Calculated properties

## hcp Ag, uniaxial [0001] strain of +0.5%
PET-OMAD-S (machine-learned potential) results
remark: without LO-TO splitting
highest zone-center phonon frequency: 170 cm⁻¹

## rock salt GeSe, biaxial ε_∥ = +3%, (001) plane
revPBE results
energy relative to the unstrained cell: 16.96 meV/atom
mean in-plane stress, positive in tension: 3.552 GPa

## BiCsO2 (R-3m)
DFT (PBE) results
formation energy: -1.2 eV per atom

## AlGaInAs3 (P1)
PBE+D3(BJ) results
hole mass (harmonic mean over directions): 0.123 m_e

## tetrataenite (FeNi)
MS2 results
calculated band gap: 0.0 eV

## SnGe3 (P3m1)
PET-MAD-S 1.6 (machine-learned potential) results
remark: without LO-TO splitting
highest zone-center phonon frequency: 273 cm⁻¹

## SbTaN2O (Fmmm)
PBE0@PBE results
remark: doubtful: the step to a band edge, which was taken from another method's bands, may not hold here
calculated smallest direct gap: 1.437 eV

## NiLuO3 (Pnma)
r2SCAN meta-GGA results
net magnetic moment: 0.2 μB per atom

## GaAlN2 (P3m1), on the lattice of InAlN2
PW91 results
calculated band gap: 1.7 eV

## hexagonal SnTi3
DFT-LDA results
volume: 17 Å³ per atom

## 2H-SiC (P63mc), started as wurtzite
PBE+D3(BJ) results
energy relative to the P63mc (form 1) structure: 3.89 meV/atom

## SnSeTe, atomically thin sheet
r2SCAN meta-GGA results
density of states within about 0.2 eV of the Fermi level: 0.580 states/eV per atom

## Sn4CuAg11 (Pmm2), biaxial ε_∥ = -2.4%, (001) plane
DFT (PBE) results
calculated band gap: 0.0 eV

## WCrB8 (C2/m)
PET-OMat-S (machine-learned potential) results
lowest optical phonon at the zone centre (negative if imaginary): 200.3 cm⁻¹

## Sn2PbSrSe6 (P4/mmm)
DFT (PBEsol) results
density of states within about 0.2 eV of the Fermi level: 0.423 states/eV per atom

## natrite (Na2CO3)
DFT-LDA results
calculated band gap: 4.2 eV

## MoTaGe2Si2 (Amm2)
MACE-MPA-0 (machine-learned potential) results
remark: without LO-TO splitting
highest zone-center phonon frequency: 320 cm⁻¹

## SnHgSTe (P4/mmm)
DFT (PBE) results
volume: 27 Å³ per atom

## AlInO3 (R-3c), using the YAlO3 cell parameters
DFT (PBEsol) results
calculated smallest direct gap: 1.869 eV

## MgGaInO4 (R3m), biaxial ε_∥ = +1.5%, (0001) plane
DFT (PBEsol) results
volume: 12 Å³ per atom

## Ga3Al4As7 (R3m), +2.25% shear deformation between [1-100] and [0001]
DFT (PBE) results
mean distance to the nearest neighbour: 2.477 Å
shortest distance from Al to its first shell of neighbours: 2.474 Å
longest distance from Al to its first shell of neighbours: 2.488 Å

## PbSi3C2Ge2 (Cmm2), at a pressure of 5 GPa
DFT (PBEsol) results
volume: 16 Å³ per atom

## AlScYN3 (Cmmm)
DFT (PBE) results
remark: doubtful: it includes the strain energy of another functional's geometry
formation energy: -1.4 eV per atom

## ZnPdW6 (P4/mmm), uniaxial [110] strain of -2.4%
DFT (PBE) results
density of states within about 0.2 eV of the Fermi level: 0.632 states/eV per atom
energy relative to the unstrained cell: 5.330 meV/atom
uniaxial stress, positive in tension: -4.162 GPa